GGA-PBEsol gives perovskite BaTiO₃ with 2 Ga substituting for Ti and 1 O vacancy per 8 formula units (minimum-energy configuration among those sampled, fully optimized, P4mm symmetry, a ≤ b ≤ c in pseudocubic notation) (remark: the same calculation in r2SCAN+rVV10 missed its lab check; the cell is polar, so this may be a frozen ferroelectric's response) a soft-mode frequency along a of 57 cm-1, a soft-mode frequency along b of 57 cm-1, a soft-mode frequency along c of 141 cm-1, a soft-mode share of the ionic permittivity along a of 0.94, a soft-mode share of the ionic permittivity along b of 0.94 and a soft-mode share of the ionic permittivity along c of 0.10.

GGA-PBEsol gives perovskite SrTiO₃ with 2 Al substituting for Ti and 1 O vacancy per 8 formula units (lowest arrangement found, stress-free, space group Amm2, pseudocubic axes a ≤ b ≤ c) (remark: the same calculation in r2SCAN+rVV10 missed its lab check; the cell is polar, so this may be a frozen ferroelectric's response; omits the quantum motion that keeps real SrTiO3 non-polar) a soft-mode frequency along a of 137 cm-1, a soft-mode frequency along b of 137 cm-1, a soft-mode frequency along c of 24 cm-1, a soft-mode share of the ionic permittivity along a of 0.24, a soft-mode share of the ionic permittivity along b of 0.24 and a soft-mode share of the ionic permittivity along c of 0.99.

r²SCAN+rVV10 predicts that rock-salt-structured MgO with Mg-site Be substitution (3 in 16 f.u.) (zero-stress geometry with Cm symmetry, lowest-energy atomic arrangement found, axes chosen so that apc ≤ bpc ≤ cpc) (remark: this method missed its lab check) has a soft-mode frequency along a of 385 cm-1, a soft-mode frequency along b of 438 cm-1, a soft-mode frequency along c of 438 cm-1, a soft-mode share of the ionic permittivity along a of 0.16, a soft-mode share of the ionic permittivity along b of 0.08 and a soft-mode share of the ionic permittivity along c of 0.08.

LDA predicts that rutile-type TiO₂ with 1 substitutional Ga on the Ti sublattice and 1 interstitial H per 8-formula-unit cell (lowest-energy configuration found, relaxed to zero stress, space group P1, parent rutile axes with a ≤ b) (remark: the same calculation in r2SCAN+rVV10 missed its lab check; undoped rutile TiO2 comes out much too soft) has a soft-mode frequency along a of 59 cm-1, a soft-mode frequency along b of 59 cm-1, a soft-mode frequency along c of 109 cm-1, a soft-mode share of the ionic permittivity along a of 0.25, a soft-mode share of the ionic permittivity along b of 0.23 and a soft-mode share of the ionic permittivity along c of 0.51.